Simulation summary

reaction SiH3CH3* → CH3* + SiH3* on Si-terminated MnP-type RhSi(011) (axes b < a < c) precovered with 10.1 F per nm², slab cell with a surface area of 1.58 nm²
functional: RPBE//rev-vdW-DF2
remark: the layer has a lower arrangement that the search missed; the saddle has no imaginary mode on a rigid slab; the surface itself rearranges; counts from the reactant's rearranged layer; the top may be too high, as its layer is in a higher form than the reactant's; may include a further rebuilding of the surface
saddle-point energy with respect to the gaseous reactant: 2.09 eV

step HCOOH* → CHOH* + O* on p-cymene-precovered Ru(101̄5) (0.6 p-cymene/nm²), 1.69 nm² cell, cymene: p-cymene
functional: RPBE//rev-vdW-DF2
remark: the barrier may be far too high, as the path may not begin at the reactant's lowest pose; the search may have missed a lower arrangement of the layer; any barrier to entering the layer is left out
saddle-point energy with respect to the gaseous reactant: 0.39 eV

Ir(CH₂CHCH₂)₃* → Ir(CH₂CHCH₂)₂(CH₂CCH₂)* + H* on Ir(211) precovered with 7.7 CO/nm², slab cell with a surface area of 1.82 nm²
functional: rev-vdW-DF2
remark: this method missed its lab check on clean surfaces' barriers; any barrier to entering the layer is left out
saddle-point energy with respect to the gaseous reactant: -1.59 eV

the reaction Si2Cl6* → SiCl2SiCl3* + Cl* on Si-terminated NbSi2(10-12) precovered with 5.2 Br per nm², 1.53 nm² cell
functional: optB88-vdW//rev-vdW-DF2
remark: the same calculation in rev-vdW-DF2 missed its lab check on clean surfaces' barriers; DFT didn't follow the whole path
saddle-point energy with respect to the gaseous reactant: 0.23 eV